Computed values

Calculations on an ordered alloy with W on 1 of 16 Mo sites in Mo (Im-3m) (neutral Mo15W cell of symmetry Pm-3m) with r2SCAN yield an average lattice parameter a referred to the host unit cell of 3.152 angstrom.